Computed values

r2SCAN gives Bi1 Pd3 (Pmma) a formation energy from the elements of -0.24 eV per atom.